Relaxed structures from a DFT study of the etch step (*Ge)2GeBr2 + Br(g) → (*Ge)GeBr3 + *Ge• (Br• breaking the Ge-Ge back bond; once the site has reacted with 1 HBr) on Ge(100)-(2×1), with one H on each dimer atom

They can include metastable forms and reference structures, such as a clean host or a free molecule. Learned potentials proposed many of the starting structures, and made any amorphous part.

A slab (Br3Ge56H24, net moment 1 μB), relaxed in r2SCAN+rVV10 with the first 32 atoms held:
83
Lattice="11.3135 0 0 0 11.3135 0 0 0 25" pbc="T T F"
H 3.677 0.849 6.007
H 9.331 0.846 6
H 4.808 1.98 6.007
H 10.467 1.982 6
H 0.846 3.674 6
H 6.505 3.677 6.007
H 1.982 4.811 6
H 7.637 4.808 6.007
H 3.674 6.503 6
H 9.334 6.505 6.007
H 4.811 7.639 6
H 10.465 7.637 6.007
H 0.849 9.334 6.007
H 6.503 9.331 6
H 1.98 10.465 6.007
H 7.639 10.467 6
Ge 2.828 0 6.937
Ge 8.485 0 6.937
Ge 0 2.828 6.937
Ge 5.657 2.828 6.937
Ge 2.828 5.657 6.937
Ge 8.485 5.657 6.937
Ge 0 8.485 6.937
Ge 5.657 8.485 6.937
Ge 1.414 1.414 8.352
Ge 7.071 1.414 8.352
Ge 4.243 4.243 8.352
Ge 9.899 4.243 8.352
Ge 1.414 7.071 8.352
Ge 7.071 7.071 8.352
Ge 4.243 9.899 8.352
Ge 9.899 9.899 8.352
Ge 11.292 0.025 9.754
Ge 2.823 2.847 9.758
Ge 8.517 2.807 9.755
Ge 11.305 5.645 9.774
Ge 5.633 5.691 9.76
Ge 2.859 8.463 9.751
Ge 8.47 8.475 9.763
Ge 5.675 11.296 9.752
Ge 4.262 1.422 11.107
Ge 7.068 4.242 11.071
Ge 1.42 9.896 11.063
Ge 9.902 1.417 11.25
Ge 1.424 4.253 11.215
Ge 9.846 7.035 11.172
Ge 7.072 9.883 11.207
Ge 4.245 7.083 11.261
Ge 2.827 0.002 12.437
Ge 0.018 8.477 12.43
Ge 5.706 2.856 12.473
Ge 8.41 5.566 12.585
Ge 0.026 2.856 12.672
Ge 2.823 5.666 12.692
Ge 5.631 8.548 12.716
Ge 8.468 11.279 12.654
Ge 10.021 9.856 13.941
Ge 1.503 1.362 13.962
Ge 7.018 1.446 13.97
Ge 4.327 4.197 13.962
Ge 1.355 7.165 13.997
Ge 4.146 10.023 14.037
Ge 9.867 4.272 14.061
Ge 7.168 7.133 14.057
Ge 3.361 2.348 15.216
Ge 0.538 10.823 15.229
Ge 5.116 0.595 15.255
Ge 10.827 6.183 15.266
Ge 9.138 8.012 15.258
Ge 2.276 9.045 15.269
Ge 8.627 2.621 15.354
H 9.666 1.56 15.754
Ge 6.045 6.681 16.266
H 7.988 3.157 16.628
H 5.487 0.318 16.716
H 2.946 2.693 16.653
H 11.206 5.845 16.716
H 8.814 8.422 16.695
H 2.609 8.696 16.722
H 0.132 11.186 16.666
Br 3.921 5.824 16.804
Br 5.854 8.842 17.154
Br 7.48 5.635 17.778

A slab (Br3Ge56H24), relaxed in r2SCAN+rVV10 with the first 32 atoms held:
83
Lattice="11.3135 0 0 0 11.3135 0 0 0 25" pbc="T T F"
H 3.677 0.849 6.007
H 9.331 0.846 6
H 4.808 1.98 6.007
H 10.467 1.982 6
H 0.846 3.674 6
H 6.505 3.677 6.007
H 1.982 4.811 6
H 7.637 4.808 6.007
H 3.674 6.503 6
H 9.334 6.505 6.007
H 4.811 7.639 6
H 10.465 7.637 6.007
H 0.849 9.334 6.007
H 6.503 9.331 6
H 1.98 10.465 6.007
H 7.639 10.467 6
Ge 2.828 0 6.937
Ge 8.485 0 6.937
Ge 0 2.828 6.937
Ge 5.657 2.828 6.937
Ge 2.828 5.657 6.937
Ge 8.485 5.657 6.937
Ge 0 8.485 6.937
Ge 5.657 8.485 6.937
Ge 1.414 1.414 8.352
Ge 7.071 1.414 8.352
Ge 4.243 4.243 8.352
Ge 9.899 4.243 8.352
Ge 1.414 7.071 8.352
Ge 7.071 7.071 8.352
Ge 4.243 9.899 8.352
Ge 9.899 9.899 8.352
Ge 11.288 0.02 9.76
Ge 2.837 2.839 9.771
Ge 8.513 2.795 9.766
Ge 0.003 5.644 9.753
Ge 5.625 5.684 9.76
Ge 2.846 8.464 9.763
Ge 8.462 8.495 9.76
Ge 5.677 11.305 9.763
Ge 4.303 1.445 11.147
Ge 7.082 4.259 11.071
Ge 9.89 7.062 11.109
Ge 1.414 9.901 11.086
Ge 1.412 4.258 11.198
Ge 7.053 9.887 11.225
Ge 9.897 1.398 11.267
Ge 4.24 7.08 11.262
Ge 2.851 -0.001 12.436
Ge 5.741 2.895 12.547
Ge 8.479 5.606 12.496
Ge 11.298 8.488 12.461
Ge 0.007 2.864 12.677
Ge 2.772 5.674 12.685
Ge 5.649 8.508 12.726
Ge 8.443 11.274 12.707
Ge 1.491 1.351 13.935
Ge 4.214 4.165 13.984
Ge 9.789 4.243 14.024
Ge 7.193 7.04 14
Ge 1.305 7.154 14.013
Ge 9.947 9.806 14.015
Ge 4.145 9.991 14.025
Ge 7.034 1.463 14.088
H 10.195 1.45 15.028
Ge 0.499 10.83 15.201
Ge 5.087 0.553 15.313
Ge 3.31 2.295 15.267
Ge 5.695 5.593 15.293
Ge 10.752 6.133 15.275
Ge 9.041 7.94 15.322
Ge 2.221 9.075 15.261
Ge 8.903 2.019 15.629
H 0.176 11.227 16.646
H 2.901 2.712 16.686
H 11.181 5.781 16.709
Br 4.497 7.027 16.685
H 5.368 0.181 16.769
H 9.181 2.965 16.785
H 8.621 8.28 16.753
H 2.453 8.836 16.754
Br 6.679 4.238 16.925
Br 8.383 0.062 17.003

A slab (Br3Ge56H24), relaxed in r2SCAN+rVV10 with the first 32 atoms held:
83
Lattice="11.3135 0 0 0 11.3135 0 0 0 25" pbc="T T F"
H 3.677 0.849 6.007
H 9.331 0.846 6
H 4.808 1.98 6.007
H 10.467 1.982 6
H 0.846 3.674 6
H 6.505 3.677 6.007
H 1.982 4.811 6
H 7.637 4.808 6.007
H 3.674 6.503 6
H 9.334 6.505 6.007
H 4.811 7.639 6
H 10.465 7.637 6.007
H 0.849 9.334 6.007
H 6.503 9.331 6
H 1.98 10.465 6.007
H 7.639 10.467 6
Ge 2.828 0 6.937
Ge 8.485 0 6.937
Ge 0 2.828 6.937
Ge 5.657 2.828 6.937
Ge 2.828 5.657 6.937
Ge 8.485 5.657 6.937
Ge 0 8.485 6.937
Ge 5.657 8.485 6.937
Ge 1.414 1.414 8.352
Ge 7.071 1.414 8.352
Ge 4.243 4.243 8.352
Ge 9.899 4.243 8.352
Ge 1.414 7.071 8.352
Ge 7.071 7.071 8.352
Ge 4.243 9.899 8.352
Ge 9.899 9.899 8.352
Ge 11.287 0.021 9.769
Ge 2.832 2.844 9.766
Ge 8.512 2.804 9.775
Ge 5.644 5.676 9.779
Ge 11.296 5.657 9.781
Ge 2.854 8.466 9.768
Ge 8.481 8.471 9.779
Ge 5.674 11.298 9.761
Ge 4.273 1.426 11.117
Ge 7.111 4.27 11.108
Ge 1.413 9.898 11.082
Ge 1.425 4.267 11.188
Ge 9.828 7.01 11.194
Ge 7.061 9.876 11.201
Ge 9.891 1.402 11.265
Ge 4.268 7.098 11.259
Ge 2.832 0.005 12.454
Ge 5.74 2.841 12.491
Ge 0.003 8.467 12.452
Ge 0.016 2.889 12.665
Ge 2.813 5.682 12.69
Ge 8.303 5.7 12.677
Ge 8.433 11.256 12.71
Ge 5.643 8.564 12.763
Ge 1.474 1.371 13.937
Ge 4.264 4.131 13.92
Ge 9.842 4.32 14.004
Ge 1.365 7.179 14.018
Ge 9.973 9.795 13.982
Ge 7.004 1.442 14.055
Ge 4.159 10.041 14.068
Ge 7.032 7.263 14.346
H 9.953 1.363 14.971
Ge 3.299 2.337 15.247
Ge 0.505 10.831 15.211
Ge 5.079 0.61 15.343
Ge 8.889 2.446 15.254
Ge 10.855 6.149 15.29
Ge 2.265 9.094 15.292
Ge 5.52 5.605 15.419
Ge 9.15 7.953 15.398
Br 6.067 8.881 16.413
H 2.878 2.801 16.645
H 0.112 11.23 16.642
H 11.271 5.739 16.711
H 5.412 0.378 16.814
H 8.799 2.52 16.772
Br 3.673 6.159 16.761
H 2.572 8.812 16.761
H 8.987 8.375 16.857
Br 6.849 4.542 17.011

A slab (Br3Ge56H24, net moment 1 μB), relaxed in r2SCAN+rVV10 with the first 32 atoms held:
83
Lattice="11.3135 0 0 0 11.3135 0 0 0 25" pbc="T T F"
H 3.677 0.849 6.007
H 9.331 0.846 6
H 4.808 1.98 6.007
H 10.467 1.982 6
H 0.846 3.674 6
H 6.505 3.677 6.007
H 1.982 4.811 6
H 7.637 4.808 6.007
H 3.674 6.503 6
H 9.334 6.505 6.007
H 4.811 7.639 6
H 10.465 7.637 6.007
H 0.849 9.334 6.007
H 6.503 9.331 6
H 1.98 10.465 6.007
H 7.639 10.467 6
Ge 2.828 0 6.937
Ge 8.485 0 6.937
Ge 0 2.828 6.937
Ge 5.657 2.828 6.937
Ge 2.828 5.657 6.937
Ge 8.485 5.657 6.937
Ge 0 8.485 6.937
Ge 5.657 8.485 6.937
Ge 1.414 1.414 8.352
Ge 7.071 1.414 8.352
Ge 4.243 4.243 8.352
Ge 9.899 4.243 8.352
Ge 1.414 7.071 8.352
Ge 7.071 7.071 8.352
Ge 4.243 9.899 8.352
Ge 9.899 9.899 8.352
Ge 5.668 0.01 9.773
Ge 11.289 0.021 9.753
Ge 2.836 2.845 9.764
Ge 8.505 2.798 9.754
Ge 0.017 5.638 9.755
Ge 5.622 5.681 9.76
Ge 2.85 8.453 9.75
Ge 8.465 8.493 9.758
Ge 7.069 4.246 11.071
Ge 9.89 7.056 11.105
Ge 1.417 9.891 11.062
Ge 9.897 1.411 11.246
Ge 4.274 1.467 11.17
Ge 1.434 4.242 11.215
Ge 7.059 9.892 11.217
Ge 4.23 7.067 11.262
Ge -0.001 8.485 12.436
Ge 2.836 11.292 12.428
Ge 8.458 5.611 12.468
Ge 5.744 2.9 12.582
Ge 0.036 2.84 12.652
Ge 2.771 5.683 12.728
Ge 5.647 8.488 12.691
Ge 8.462 11.289 12.673
Ge 1.456 1.287 13.939
Ge 9.87 4.294 13.957
Ge 7.109 6.979 13.964
Ge 1.289 7.169 14.041
Ge 9.95 9.807 13.962
Ge 4.148 9.956 13.996
Ge 7.043 1.446 14.053
Ge 4.186 4.136 14.071
Ge 10.713 6.197 15.249
Ge 8.959 7.95 15.213
Ge 0.484 10.777 15.23
Ge 5.134 0.482 15.263
Ge 3.299 2.164 15.258
Ge 2.266 9.041 15.272
Ge 8.597 2.789 15.363
H 9.586 1.828 16.038
Ge 4.617 5.228 16.308
H 7.893 3.596 16.447
H 5.474 0.102 16.711
H 2.883 2.484 16.695
H 10.98 5.822 16.71
H 8.621 8.366 16.651
H 2.619 8.71 16.724
H 0.116 11.194 16.663
Br 5.497 7.343 16.841
Br 2.432 5.458 17.121
Br 5.568 3.798 17.889

A slab (Br3Ge56H24, net moment 1 μB), relaxed in r2SCAN+rVV10 with the first 32 atoms held:
83
Lattice="11.3135 0 0 0 11.3135 0 0 0 25" pbc="T T F"
H 3.677 0.848 6.007
H 9.331 0.846 6
H 4.808 1.98 6.007
H 10.467 1.982 6
H 0.846 3.674 6
H 6.505 3.677 6.007
H 1.982 4.811 6
H 7.637 4.808 6.007
H 3.674 6.503 6
H 9.334 6.505 6.007
H 4.811 7.639 6
H 10.465 7.637 6.007
H 0.848 9.334 6.007
H 6.503 9.331 6
H 1.98 10.465 6.007
H 7.639 10.467 6
Ge 2.828 0 6.937
Ge 8.485 0 6.937
Ge 0 2.828 6.937
Ge 5.657 2.828 6.937
Ge 2.828 5.657 6.937
Ge 8.485 5.657 6.937
Ge 0 8.485 6.937
Ge 5.657 8.485 6.937
Ge 1.414 1.414 8.352
Ge 7.071 1.414 8.352
Ge 4.243 4.243 8.352
Ge 9.899 4.243 8.352
Ge 1.414 7.071 8.352
Ge 7.071 7.071 8.352
Ge 4.243 9.899 8.352
Ge 9.899 9.899 8.352
Ge 11.292 0.025 9.754
Ge 2.822 2.848 9.758
Ge 8.516 2.808 9.755
Ge 11.304 5.645 9.773
Ge 5.633 5.692 9.76
Ge 2.86 8.463 9.75
Ge 8.47 8.476 9.764
Ge 5.675 11.297 9.754
Ge 4.26 1.423 11.107
Ge 7.067 4.243 11.071
Ge 1.421 9.897 11.062
Ge 9.902 1.417 11.249
Ge 1.423 4.254 11.215
Ge 9.846 7.036 11.172
Ge 7.072 9.882 11.21
Ge 4.245 7.083 11.262
Ge 2.828 0.002 12.436
Ge 0.02 8.478 12.428
Ge 5.702 2.857 12.472
Ge 8.411 5.567 12.584
Ge 0.026 2.855 12.672
Ge 2.824 5.665 12.691
Ge 5.631 8.547 12.72
Ge 8.47 11.279 12.653
Ge 10.023 9.857 13.939
Ge 1.504 1.363 13.962
Ge 7.018 1.446 13.965
Ge 4.329 4.2 13.965
Ge 1.356 7.165 13.994
Ge 4.145 10.024 14.038
Ge 9.867 4.272 14.058
Ge 7.173 7.134 14.06
Ge 3.361 2.35 15.214
Ge 0.538 10.825 15.229
Ge 5.116 0.597 15.252
Ge 10.829 6.182 15.264
Ge 9.144 8.014 15.257
Ge 2.274 9.045 15.268
Ge 8.598 2.648 15.357
H 9.619 1.603 15.835
Ge 6.063 6.688 16.278
H 7.909 3.234 16.581
H 5.489 0.322 16.712
H 2.944 2.69 16.652
H 11.21 5.843 16.713
H 8.82 8.427 16.693
H 2.606 8.694 16.72
H 0.127 11.19 16.663
Br 3.943 5.821 16.815
Br 5.857 8.857 17.139
Br 7.498 5.675 17.813
